Simulation summary

CuI_ads → Cu_ads + I_ads on the (111) surface of copper / r2SCAN+rVV10//rev-vdW-DF2 (remark: the same calculation in rev-vdW-DF2 missed its lab check) / energy barrier for the surface reaction from the adsorbed initial state 0.14 eV / ETS relative to the gas-phase reactant -2.99 eV
β-Si3N4, Os at the Si position, overall spin moment 1 μB when the defect charge is -1, 0 μB when it is -2, metastable arrangement when it is -1 / DD-r2SCAN (remark: one charge is never the lowest (negative U); the spin is unsure; such barriers missed their lab check, and real ones can be far lower) / Marcus hole-capture barrier, q = -2 0.85 eV
C40 NbSi2 (P6422) / optB88-vdW//rev-vdW-DF2 in VASP / formation energy -0.42 eV/atom; vs experiment: formation enthalpy -32.1 kcal/mol, or -0.464 eV/atom (298 K)
In2O3 (amorphous), In atom (neighbours O at 2.11, 2.14, 2.14, 2.16 and 2.43 Å; H at 1.89 Å; nearest metal In at 3.23 Å; 1.89 Å from the defect) at interstitial H (charge -1; as H on metal; nearest metals In at 1.9 Å, In at 1.9 Å, In at 2.6 Å, In at 2.6 Å and In at 3.8 Å) / r2SCAN (remark: not checked against measurements; a learned potential made the glass; usually not the lowest form at this charge; without the cell's charged background, about 0.2 eV higher per unit of positive charge; with the core hole its sign may differ) / In 1s BE shift (initial state only) vs. mean In BE of the defect-free film -0.10 eV / change in the atom's initial-state In 1s binding energy on introducing the defect -0.11 eV
bare α-Al2O3(0001), Cl atom (in Cl5Si2; bonded to Si; one of 2 alike) of reacted Si2Cl6 (split into Cl5Si2 (on Al and O) and Cl (on Al)), coverage 0.73 per nm² / HSE06 ΔSCF on r2SCAN+rVV10 geometries (remark: its lab check passed, but had no case like this; other products may be lower) / Cl 2p3/2 core-electron binding energy (CEBE) from the adsorbate-free substrate's vacuum level on a scale anchored to one measured line 204.48 eV
Mo at the Σ3 symmetric tilt boundary with (112) boundary plane and [1-10] tilt axis in fcc Rh, 0.71 nm² per solute atom / r2SCAN (remark: only its sign was checked against measurements) / effect of solute on work of separation, per solute atom, Rice-Wang (positive = cohesion-enhancing, negative = embrittling), without solute rearrangement to other surface sites 0.19 eV / ΔW_sep per unit area, no solute redistribution after cleavage 0.04 J/m2
SrCu4As2 (R-3m), at the r2SCAN equilibrium geometry / HSE06 / ballistic conductance per unit area across the (0001) plane 0.139 ×10¹⁵ S/m² / ballistic conductance per unit area across the (10-10) plane 0.168 ×10¹⁵ S/m² / ballistic conductance per unit area across the (11-20) plane 0.167 ×10¹⁵ S/m² / ballistic conductance per unit area across the (10-11) plane 0.171 ×10¹⁵ S/m²
gaseous PO2I⁻, doublet, anion of: iododioxophosphorus / ωB97X-D3(BJ) / harmonic vibrational wavenumber (mode 1 of 6, in increasing order) 147 cm⁻¹ / harmonic vibrational wavenumber (mode 2 of 6, in increasing order) 169 cm⁻¹ / harmonic vibrational wavenumber (mode 3 of 6, in increasing order) 354 cm⁻¹ / harmonic vibrational wavenumber (mode 4 of 6, in increasing order) 452 cm⁻¹ / harmonic vibrational wavenumber (mode 5 of 6, in increasing order) 1095 cm⁻¹ / harmonic vibrational wavenumber (mode 6 of 6, in increasing order) 1307 cm⁻¹